Simulation summary

| Crystal | Space group | Case | Theory | Remark | Formation energy [eV/atom] | experiment |
|---|---|---|---|---|---|---|
| Ni2Pt2Co | Imm2, #44 | - | PBEsol | - | 0.0 | - |
| LaBi2CuSe5 | P3m1, #156 | - | PBE+D3(BJ) | - | -0.7 | - |
| Hg4SSe2Te | Pm | - | PBE | - | -0.1 | - |
| GaN (gallium(III) nitride) | P6_3/mmc, #194 | - | PBE+D2 | - | -0.2 | GaN (P63mc): formation enthalpy -37.7 kcal/mol (N2 equilibrium pressure) |
| WTeO6 | P4cc, #103 | - | r2SCAN | - | -1.6 | - |
| VAlC2 | P3m1, #156 | - | revTPSS | doubtful: it includes the strain energy of another functional's geometry | 0.1 | - |
| Al4In3NAs6 | R3m, #160 | - | PBEsol | - | -0.2 | - |
| TaHfSi4 | F222, #22 | - | LDA | - | -0.6 | - |
| Sn2In2Cu | C2/c, #15 | - | PBE | doubtful: it includes the strain energy of another functional's geometry | 0.0 | - |
| BSbGaAl2As5 | R3m, #160 | - | PBE | doubtful: it includes the strain energy of another functional's geometry | 0.0 | - |
| PtSnSe4 | - | two-dimensional structure | PBEsol | - | -0.4 | - |
| Pd6Ge2Si | P-6, #174 | - | r2SCAN | - | -0.6 | - |
| TaSbSe5 | Cmcm, #63 | - | PBE | - | 0.0 | - |
| ZrHf2SSe5 | P3m1, #156 | - | vdW-DF-C09 | - | -1.5 | - |
| In2SbP | P4mm | - | PBE+D3(BJ) | - | 0.1 | - |
| PtRuW6 | P4/mmm, #123 | - | MACE-MPA-0 (machine-learned potential) | - | 0.1 | - |